Calculated properties

Crystal & System & Theory & Remark & Arrhenius activation energy for reaction from the adsorbed state (250 °C) [eV] & log10 of the surface reaction rate constant relative to the adsorbed state, k in s⁻¹, T = 250 °C & log10 of the gross forward rate per site in s⁻¹ at 250 °C, not corrected for the reverse reaction \\
\hline
HfO2(-111) (monoclinic, hydroxylated, terminal OH 2.3/nm², bridging OH 2.3/nm²) & reaction MoCl5 → MoCl4* + Cl*, supercell area 1.31 nm², p_gas = 10 Pa & transition-state theory on optB88-vdW//r2SCAN+rVV10 & r2SCAN+rVV10 missed its lab check on sticking probabilities; a higher saddle may lie on the way; an unconfirmed saddle; from a constrained structure, not a true saddle; includes a rearrangement of the surface; other bonds change too; the saddle covers only part of the step; the saddle may be that of another motion & 0.30 & 9.8 & 4.1 \\